| formula | system | theory | remark | result |
|---|---|---|---|---|
| H-covered Si0.5Ge0.5(100)-(2×1) in which both atoms of every dimer carry one H each | reaction Si-H* + HfCp(NMe2)3 → Si-NMe2* + HfH(C5H5)(NMe2)2 (HfCp(NMe2)3 = (cyclopentadienyl)tris(dimethylamido)hafnium), 1.22 nm² cell | rev-vdW-DF2//r2SCAN+rVV10 | not checked against measurements; one random arrangement of the alloy | ΔE_rxn (separated reactants → adsorbed products) -0.20 eV; overall reaction energy, separated reactants to separated products 0.29 eV; product desorption energy 0.49 eV |
| bare molybdenum(110) | reaction C11H19O2* + H2 → Hthd + H* at a full inhibitor layer of 2,2,6,6-tetramethyl-3,5-heptanedione (enol) (bound by Hthd → C11H19O2* + ½ H2; 1.3 per nm²), 1.54 nm² cell | RPBE//r2SCAN+rVV10 | r2SCAN+rVV10 missed its lab check on layers' densities and losses; a bond of the adsorbed molecule is much longer than in the gas; a higher saddle may lie on the way | E_a from the adsorbed state 1.12 eV |
| Ru(cymene)(chd)-dosed a-SiO2, 4.1 OH/nm², i.e. O-H* + Ru(cymene)(chd) → O-Ru(cymene)(chd·H)* | reaction Ru(cymene)(chd·H)* + H2 → RuH(cymene)(chd·H)* + H* (with that H on an atom that held the fragment), 1.45 nm² cell, gas at 10 Pa | transition-state theory on r2SCAN+rVV10 | not checked against measurements; a lower path may exist; a product has no bond to the surface, and might desorb; one patch of a glass that a learned potential made; other bonds change too; the precursor's own reaction is doubtful; the slab has a lower form | log10 of the reverse rate constant in s⁻¹ at 250 °C -1.4 |
| bare copper(111) | reaction Ru(chd)(CO)3 → Ru(CO)3* + chd* (Ru(chd)(CO)3 = tricarbonyl(1,3-cyclohexadiene)ruthenium) at a full inhibitor layer of pyridine (bound by pyridine → C5H4N* + ½ H2; 4.7 per nm²), 1.48 nm² cell, gas at 10 Pa | transition-state theory on r2SCAN+rVV10 | not checked against measurements; a surface atom is drawn up, over an unknown barrier; from a constrained structure, not a true saddle; the final products' energy is unknown; with estimated vibrations | lg(r_net / s⁻¹) per site, competing pathways excluded, T = 150 °C -39.0; lg(r_net / s⁻¹) per site, competing pathways excluded, T = 250 °C -31.6; lg(r_net / s⁻¹) per site, competing pathways excluded, T = 350 °C -26.5 |
| amorphous HfO2 surface with an OH density of 6.7 nm⁻² | reaction [C3H4F3S]* + HfCl4 → Cl* + [C3H4F3S]HfCl3 at a full inhibitor layer of CF3C2H4SH (bound by CF3C2H4SH + OH* → C3H4SF3* + H2O; 3.3 per nm²), less one molecule per cell,, 1.19 nm² cell, gas at 10 Pa | transition-state theory on ωB97M-V//r2SCAN+rVV10 | not checked against measurements; from a constrained structure, not a true saddle; one patch of a glass that a learned potential made; the constraint may raise the top; the products lie above the transition state; with estimated vibrations | log10 of the rate constant from the adsorbed state in s⁻¹ at 250 °C -3.2 |
| OH-terminated hexagonal La2O3(0001) at a coverage of 10.0 OH nm⁻² | reaction O-H* + HfCp(NMe2)3 → O-Hf(C5H5)(NMe2)2* + HNMe2 (HfCp(NMe2)3 = (cyclopentadienyl)tris(dimethylamido)hafnium), 1.20 nm² cell | rev-vdW-DF2//r2SCAN+rVV10 | r2SCAN+rVV10 missed its lab check on barriers; includes a rearrangement of the surface; the slab has a lower form; the surface has many forms, and lower ones may exist | E_a from the adsorbed state 0.25 eV |
| bare NiSi(010) surface, indexed in Pnma with b as the shortest axis | reaction [C4H9S]* + Ru(EtCp)2 → EtCp* + [C4H9S]Ru(EtCp) (Ru(EtCp)2 = bis(ethylcyclopentadienyl)ruthenium) at a full inhibitor layer of butanethiol (bound by BuSH → C4H9S* + H*; 4.4 per nm²), less one molecule per cell,, 1.13 nm² cell, gas at 10 Pa | transition-state theory on rev-vdW-DF2//r2SCAN+rVV10 | not checked against measurements; from a constrained structure, not a true saddle; the reference layer relaxed to a lower form; the slab has a lower form; with estimated vibrations | Arrhenius parameter E_a for the rate constant from the adsorbed state at 250 °C 3.46 eV; log10 of the rate constant from the adsorbed state in s⁻¹ at 250 °C -20.3; log10 γ (γ = reaction probability per collision) at 250 °C -34.1 |
| bare Co(0001) | tetrakis(dimethylamido)hafnium adsorbed on a full inhibitor layer of butylphosphonic acid (bound by BuPO3H2 → PC4H10O3* + ½ H2; 5.4 per nm²), 1.47 nm² cell, gas at 10 Pa | transition-state theory on optB88-vdW//r2SCAN+rVV10 | not checked against measurements; with estimated vibrations | common logarithm of the fraction of sites occupied by the intact molecule at equilibrium at 250 °C, disregarding reactions -8.6 |
| fully H-covered 4H-SiC(0001) with one adatom on each top Si site | reaction Ru(dmbd)(CO)3 → Ru(dmbd)(CO)2* + CO (Ru(dmbd)(CO)3 = tricarbonyl(2,3-dimethylbutadiene)ruthenium), 0.98 nm² cell, gas at 10 Pa | transition-state theory on HSE06-D3(BJ)//r2SCAN+rVV10 | r2SCAN+rVV10 missed its lab check on sticking probabilities; on the hexagonally stacked one of this polytype's two terraces | Arrhenius parameter E_a for the rate constant from the adsorbed state at 250 °C 1.65 eV; log10 of the rate constant from the adsorbed state in s⁻¹ at 250 °C -2.3; log10 of the reverse rate constant in s⁻¹ at 250 °C 9.3; log10 γ (γ = reaction probability per collision) at 250 °C -15.3 |
| (111) face of TiN with a complete NH adlayer in the bulk-continuation nitrogen sites | (cyclopentadienyl)tris(dimethylamido)hafnium adsorbed, 0.93 nm² cell | RPBE//r2SCAN+rVV10 | not checked against measurements | E_ads of the molecule (negative = bound) 0.69 eV |
| bare tungsten(110) | reaction [C4H9S]* + AlCl3 → Cl* + [C4H9S]AlCl2* at a full inhibitor layer of butanethiol (bound by BuSH → C4H9S* + ½ H2; 6.1 per nm²), less one molecule per cell,, 1.48 nm² cell, gas at 10 Pa | transition-state theory on optB88-vdW//r2SCAN+rVV10 | not checked against measurements; from a constrained structure, not a true saddle; the reference layer relaxed to a lower form; the top may be a constrained point on the way into the layer; with estimated vibrations | Arrhenius parameter E_a for the rate constant from the adsorbed state at 250 °C 0.51 eV; log10 of the rate constant from the adsorbed state in s⁻¹ at 250 °C 7.1; log10 γ (γ = reaction probability per collision) at 250 °C -4.9 |
| bare platinum(111) | MoO2Cl2 adsorbed on a full inhibitor layer of butanal (bound by butanal → C4H7O* + ½ H2; 5.4 per nm²), 1.67 nm² cell | rev-vdW-DF2//r2SCAN+rVV10 | not checked against measurements; the reference layer relaxed to a lower form | E_ads of the molecule (negative = bound) -0.34 eV |
| amorphous MoO3 with an OH density of 4.1 nm⁻², as a model of native Mo oxide | MoCl5 adsorbed on a full inhibitor layer of acetic acid (bound by AcOH + OH* → C2H3O2* + H2O; 4.1 per nm²), less one molecule per cell,, 1.46 nm² cell | transition-state theory on r2SCAN+rVV10 | not checked against measurements; a structure isn't fully relaxed; one patch of a glass that a learned potential made; the reference layer relaxed to a lower form; with estimated vibrations | Arrhenius activation energy of molecular desorption at 400 °C 0.83 eV; log10 of the prefactor of molecular desorption in s⁻¹ at 400 °C 17.4; log10 of the rate constant for non-dissociative desorption in s⁻¹ at 250 °C 9.3; log10 of the rate constant for non-dissociative desorption in s⁻¹ at 400 °C 11.1; log10 of the rate constant for non-dissociative desorption in s⁻¹ at 550 °C 12.3 |
| amorphous Al2O3 surface with an OH density of 7.2 nm⁻² | reaction C11H19O2* + H2 → Hthd + H* at a full inhibitor layer of 2,2,6,6-tetramethyl-3,5-heptanedione (enol) (bound by Hthd + OH* → C11H19O2* + H2O; 1.8 per nm²), 1.11 nm² cell | r2SCAN+rVV10 | crowded by its periodic images; one patch of a glass that a learned potential made; the slab has a lower form | zero-point energy correction to the transition-state energy relative to the separated reactants 0.14 eV |
| Co native oxide surface model: wurtzite CoO(0001), 5.7 OH/nm², all bridging | reaction Ru(tmm)(CO)3 → C7H5O3Ru* + H* (by C-H scission, and then H2O leaves to the gas; Ru(tmm)(CO)3 = tricarbonyl(trimethylenemethane)ruthenium) at a full inhibitor layer of aniline (bound by aniline + OH* → C6H6N* + H2O; 3.6 per nm²), less one molecule per cell,, 1.40 nm² cell, gas at 10 Pa | transition-state theory on optB88-vdW//r2SCAN+rVV10 | not checked against measurements; an unconfirmed saddle; other bonds change too; this method nearly closes the oxide's gap; with estimated vibrations | log10 of the reverse rate constant in s⁻¹ at 250 °C 11.8 |
| Si(100)-(2×1), with one H on each dimer atom, carrying the product of Ru(PhEt)(Et-chd) → Ru(PhEt)* + Et-chd | H2 adsorbed, 1.18 nm² cell | transition-state theory on rev-vdW-DF2//r2SCAN+rVV10 | not checked against measurements; the precursor's own reaction is doubtful | Arrhenius activation energy of molecular desorption at 250 °C 0.00 eV; log10 of the rate constant for non-dissociative desorption in s⁻¹ at 150 °C 12.5; log10 of the rate constant for non-dissociative desorption in s⁻¹ at 250 °C 12.5; log10 of the rate constant for non-dissociative desorption in s⁻¹ at 350 °C 12.5; log10 of the rate constant for non-dissociative desorption in s⁻¹ at 450 °C 12.4 |
| bare iridium(111) | reaction RuCp2 → C10H9Ru* + H* (by C-H scission; RuCp2 = bis(cyclopentadienyl)ruthenium), 1.02 nm² cell | RPBE//r2SCAN+rVV10 | not checked against measurements | energy of the adsorbed products relative to the separated reactants, with surface annealing 0.55 eV |
| bare rhodium(111) | reaction MoCl5 → MoCl4* + Cl* at a full inhibitor layer of (dimethylamino)trimethylsilane (bound by SiMe3(NMe2) → SiC5H14N* + ½ H2; 2.0 per nm²), 0.99 nm² cell | r2SCAN+rVV10 | not checked against measurements; r2SCAN+rVV10's magnetism here may be an artefact; the inhibitors move aside, over an unknown barrier | ΔE_rxn (separated reactants → adsorbed products) -3.72 eV |
| a-Ta2O5 (4.7 OH/nm²) bearing O-MoOCl3* from O-H* + MoOCl4 → O-MoOCl3* + HCl | reaction MoOCl3* + H2 → MoHCl3(OH)*, 1.27 nm² cell | r2SCAN+rVV10 | one patch of a glass that a learned potential made; the precursor's own reaction is doubtful; the slab has a lower form | partial charge of the reacting Mo atom at the transition state from Bader analysis 2.48 e; partial charge of the reacting O atom at the transition state from Bader analysis -0.87 e |
| bare cubic-phase TaN(100) with a distortion | reaction aniline → C6H6N* + H* (by C-H scission, on the surface's metal atoms), 1.54 nm² cell | r2SCAN+rVV10 | a structure isn't fully relaxed; its electronic state is in doubt; the ideal slab's distortion is peculiar to this cell | C–H separation at the saddle point for the bond that breaks 1.47 Å; lower bound on the saddle-point imaginary frequency 817 cm^-1; zero-point energy correction to the transition-state energy relative to the separated reactants -0.13 eV |
| bare ruthenium(0001) | tricarbonyl(trimethylenemethane)ruthenium adsorbed on a full inhibitor layer of p-toluidine (bound by toluidine → C7H8N* + ½ H2; 1.9 per nm²), less one molecule per cell,, 1.57 nm² cell | optB88-vdW//r2SCAN+rVV10 | not checked against measurements | E_ads of the molecule (negative = bound) -3.20 eV |
| bare Mo(110) versus hydroxylated rutile SnO2(110), with 4.7 terminal OH and 4.7 bridging OH per nm² | initial uptake of Mo(CO)6 with no inhibitor, precursor at 10 Pa | transition-state theory on rev-vdW-DF2//r2SCAN+rVV10 (no better than guessing on published processes) | this method missed its lab check on sticking probabilities; first steps on ideal surfaces, not a film's selectivity; this approach missed its lab check on selectivity; uptake on Mo(110) may be too high | log10 uptake rate on Mo(110) minus log10 uptake rate on SnO2 at 150 °C 15.5; log10 uptake rate on Mo(110) minus log10 uptake rate on SnO2 at 250 °C 13.3; log10 uptake rate on Mo(110) minus log10 uptake rate on SnO2 at 350 °C 11.7 |
| amorphous WO3 slab with a surface OH density of 4.1 per nm², modeling the native oxide on tungsten | reaction O-H* + MoCl5 → O-MoCl4* + HCl at a full inhibitor layer of trimethoxy(propyl)silane (bound by Si(nPr)(OMe)3 + H* → SiC5H13O2* + CH4O; 2.0 per nm²), less one molecule per cell,, 1.46 nm² cell | rev-vdW-DF2//r2SCAN+rVV10 | not checked against measurements; from a constrained structure, not a true saddle; one patch of a glass that a learned potential made | ΔE_TS (vs. separated reactants) 0.10 eV; E_a from the adsorbed state 0.96 eV; transition-state destabilization by the inhibitor (positive if raised), inhibited minus uninhibited surface at their respective best sites 0.21 eV |